Simulation summary

| formula | functional | remark | effective work function [eV] |
|---|---|---|---|
| crystalline Ir electrode on HfSiO₄, interfacial oxygen 7 nm⁻² | r2SCAN | a learned potential made the glass; this method failed its lab check | 6.713 |
| Mo electrode on HfO₂ | r2SCAN | a learned potential made the glass; this method failed a lab check: effective work function on HfO₂ | 3.986 |
| crystalline Nb₃Ir electrode on Al₂O₃, interfacial oxygen 4.5 nm⁻² | r2SCAN | a learned potential made the glass; this method failed its lab check | 4.314 |
| largely disordered Pb₃Ni electrode on ZrO₂ | r2SCAN | a learned potential made the glass; this method failed its lab check | 4.091 |
| crystalline HfC electrode on HfSiO₄, interfacial oxygen 7 nm⁻² | r2SCAN | a learned potential made the glass; this method failed its lab check | 4.047 |
| crystalline HfTaC₂ electrode on Al₂O₃ | r2SCAN | a learned potential made the glass; this method failed its lab check | 3.579 |
| crystalline Ti₃W electrode on Al₂O₃, interfacial oxygen 4.5 nm⁻² | r2SCAN | a learned potential made the glass; this method failed its lab check | 3.768 |
| crystalline Cu3Ta on amorphous HfO2 with 4.5 O/nm² between them | r2SCAN | a learned potential made the glass; this method failed its lab check | 4.243 |
| Pd₃Pt electrode on Al₂O₃ | r2SCAN | a learned potential made the glass; this method failed a lab check: effective work function on HfO₂ | 5.118 |
| Ba₃Rh electrode on Al₂O₃ | r2SCAN | a learned potential made the glass; this method failed a lab check: effective work function on HfO₂ | 3.216 |
| largely disordered CaCd electrode on HfO₂, interfacial oxygen 7 nm⁻² | r2SCAN | a learned potential made the glass; this method failed its lab check | 3.688 |
| largely disordered BeMo electrode on HfO₂, interfacial oxygen 4.5 nm⁻² | r2SCAN | a learned potential made the glass; this method failed its lab check | 4.022 |
| crystalline IrPt electrode on ZrO₂, interfacial oxygen 2 nm⁻² | r2SCAN | a learned potential made the glass; this method failed its lab check | 5.274 |
| crystalline Hf₃Au electrode on ZrO₂ | r2SCAN | a learned potential made the glass; this method failed its lab check | 3.742 |
| crystalline Rh3Ti on amorphous ZrO2 with 4.5 O/nm² between them | r2SCAN | a learned potential made the glass; this method failed its lab check | 4.829 |
| crystalline Au₃Ta electrode on ZrO₂, interfacial oxygen 2 nm⁻² | r2SCAN | a learned potential made the glass; this method failed its lab check | 4.390 |
| CdGa electrode on Al₂O₃ | r2SCAN | a learned potential made the glass; this method failed a lab check: effective work function on HfO₂ | 3.840 |
| crystalline TaN electrode on Al₂O₃, interfacial oxygen 2 nm⁻² | r2SCAN | a learned potential made the glass; this method failed its lab check | 5.504 |
| crystalline TaW electrode on Al₂O₃ | r2SCAN | a learned potential made the glass; this method failed its lab check | 4.037 |
| Ca₃W electrode on HfO₂ | r2SCAN | a learned potential made the glass; this method failed a lab check: effective work function on HfO₂ | 3.215 |
| crystalline W3Cd on amorphous Al2O3 | r2SCAN | a learned potential made the glass; this method failed its lab check | 4.222 |
| crystalline WZr electrode on Al₂O₃, interfacial oxygen 4.5 nm⁻² | r2SCAN | a learned potential made the glass; this method failed its lab check | 3.911 |
| PbTa electrode on HfSiO₄ | r2SCAN | a learned potential made the glass; this method failed a lab check: effective work function on HfO₂ | 4.406 |
| TcTi electrode on Al₂O₃ | r2SCAN | a learned potential made the glass; this method failed a lab check: effective work function on HfO₂ | 4.011 |
| largely disordered Zr3Mo on amorphous ZrO2 with 7 O/nm² between them | r2SCAN | a learned potential made the glass; this method failed its lab check | 3.527 |
| crystalline Ti3Au on amorphous HfO2 with 4.5 O/nm² between them | r2SCAN | a learned potential made the glass; this method failed its lab check | 3.703 |
| crystalline Nb3ZrC4 on amorphous HfSiO4 with 7 O/nm² between them | r2SCAN | a learned potential made the glass; this method failed its lab check | 4.546 |
| crystalline VW electrode on Al₂O₃, interfacial oxygen 4.5 nm⁻² | r2SCAN | a learned potential made the glass; this method failed its lab check | 4.406 |
| crystalline Ni electrode on ZrO₂, interfacial oxygen 4.5 nm⁻² | r2SCAN | a learned potential made the glass; this method failed its lab check | 5.207 |
| Ti₃Tc electrode on Al₂O₃ | r2SCAN | a learned potential made the glass; this method failed a lab check: effective work function on HfO₂ | 3.768 |
| crystalline Hf₃NbC₄ electrode on Al₂O₃, interfacial oxygen 2 nm⁻² | r2SCAN | a learned potential made the glass; this method failed its lab check | 5.358 |
| Ta₃Cr electrode on ZrO₂ | r2SCAN | a learned potential made the glass; this method failed a lab check: effective work function on HfO₂ | 3.892 |